Formula  Space group  Method  Result
Np2CeSr3N6  C2/m, monoclinic  r²SCAN  electrons per atom (filled shells, Ce 5d) 1.7; band centre from the valence band top (filled shells, Ce 5d) -2.72 eV; electrons per atom (filled shells, Ce 4f) 0.9; band centre from the valence band top (filled shells, Ce 4f) -1.69 eV; electrons per atom (filled shells, Np 6d) 1.7; band centre from the valence band top (filled shells, Np 6d) -2.82 eV
Ti2Zr2N3  C2/m, monoclinic  r²SCAN  wavelength (dip in reflectance) 650 nm; reflectance (dip in reflectance) 51 %
Au3HfMg2  P4/mmm, tetragonal  r²SCAN  plasma frequency 5.85 eV; rms Fermi velocity 7.74 ×10⁵ m/s; resistivity times mean free path 11.7 ×10⁻¹⁶ Ω m²; lowest plasma frequency 4.43 eV; highest plasma frequency 6.45 eV; resistivity times mean free path along best axis 9.61 ×10⁻¹⁶ Ω m²
C20H20N2NiO10  P-1, triclinic  r2SCAN+rVV10 shifted to the HSE06 gap  refractive index at long wavelengths 1.82; electronic permittivity 3.31; refractive index at 589 nm 1.88; birefringence at long wavelengths 0.444; birefringence at 589 nm 0.529; Abbe number 17
Au6PtMn  C2/m, monoclinic  r²SCAN  magnetic moment 0.56 μB per atom
C8H21Cl2NOPdS2  P-1  r2SCAN+rVV10  mean Bader basin volume (Cl) 33.4 Å³
TiGeO3  R-3, rhombohedral  r2SCAN+U+rVV10  shear modulus 29.1 GPa; Young's modulus 72.9 GPa; Poisson ratio 0.25; density 4.05 g/cm³; hydrostatic bulk modulus 27.3 GPa; universal anisotropy index 11
Ba2Zn2SbAsF2  P4mm  r²SCAN  bulk over shear modulus 2.02; longitudinal sound speed 3.80 km/s; transverse sound speed 2.08 km/s; mean sound speed 2.32 km/s; Debye temperature 243 K; minimum lattice thermal conductivity 0.55 W/(m K)
AlVO4  C2221  r2SCAN shifted to the HSE06 gap  onset of direct absorption at 1 per μm 5.11 eV; calculated onset above band gap 0.16 eV; onset of direct absorption at 10 per μm 5.16 eV; direct absorption at 589 nm 0.00 per μm; efficiency of an ideal solar cell 0.5 μm thick by direct absorption 0.0 %
TlU2O6  Imma  r2SCAN+U  largest spin moment within a sphere 0.91 μB; mean spin splitting in the top 1 eV of filled states 0.005 eV; mean spin splitting in the bottom 1 eV of empty states 0.014 eV; best other order less best altermagnet 0.1 meV per magnetic atom
Ga4Ag6Ca  P-6m2, hexagonal  r²SCAN  states at the Fermi level per eV per atom of its element (Ca 3d) 0.52; states at the Fermi level per eV per atom of its element (Ag 4d) 0.071; states at the Fermi level per eV per atom of its element (Ga 4s) 0.066; states at the Fermi level per eV per atom of its element (Ga 4p) 0.52
Mo6BaTe6  P-6, hexagonal  r2SCAN+rVV10  unscreened plasma energy of free electrons 1.59 eV; least unscreened plasma energy over polarisations 0.28 eV; lowest plasmon 0.66 eV; width of clear window above plasmon 0.54 eV; sunlight absorbed by an opaque piece 59 %; daylight through a 10 nm film 30 %